Compound  Space group  Case  lab value  Method  Remark  Result
WRuO$_4$  -  (100)-cut slab, ~10 Å thick ({110} of the parent tetragonal lattice), outermost O replaced by S  -  DFT-HSE06  doubtful: this k-mesh is coarse for a metal  E$_{vac}$ − E$_F$ 5.1 eV
monoclinic Nb$_6$C$_5$  C2/m  oxygen on the carbon site (site 3 of 3), x_O = 6.67%  -  DFT-PBEsol  -  DOS within ~0.4 eV of E$_F$ 0.384 states/eV per atom
Fe$_5$Ni(100) slab  Cmmm  6.0 Å thick layer  -  EAM (force field)  -  surface energy 1.5 J m-2
Ta2O5  Cmmm  (110) surface, 3.7 Å film  Ta2O5 (phase not stated): electron affinity = 3.3 eV  DFT-PBE  -  CBM depth below vacuum 3.9 eV
NaMnF$_4$(001) slab  P2$_1$/c  8.4 Å thick layer  -  DFT-PBE  -  CBM depth below vacuum 5.0 eV
Fe3CoPtNi  Amm2  -  -  DFT-PBEsol  doubtful: it includes the strain energy of another functional's geometry  formation enthalpy 0.0 eV/atom
SrMgF$_4$(010) slab  Cmc2$_1$  7.4 Å thick layer  -  DFT (LDA)  -  calculated bandgap energy 6.2 eV
Zr$_3$TaSi$_2$Ge$_2$  Fmmm  -  -  PET-OMAD-S (machine-learned potential)  -  formation enthalpy -0.5 eV/atom
ordered Ta$_{0.5}$Nb$_{0.5}$C  P$\bar{3}$m1  hafnium on the niobium site, site fraction 1/8  -  PET-OMat-S (machine-learned potential)  -  substitutional energy -0.6 eV
GaAlAs2  Cm  (010) surface, 8.0 Å film  -  DFT-PBEsol  -  mean nearest-neighbor separation 2.445 Å; film thickness (nucleus to nucleus) 6.567 Å; smallest interatomic separation 2.431 Å
Li$_2$HfWO$_6$  R3  lead on the lithium site (3-fold site), site fraction 1/8  -  AM05  doubtful: it includes the strain energy of another functional's geometry  substitutional energy 4.0 eV
diamond cubic Si  Fd-3m  neutral Cu interstitial, 32-atom cell, from the pure elements  -  SCAN  doubtful: it includes the strain energy of another functional's geometry  formation energy 1.8 eV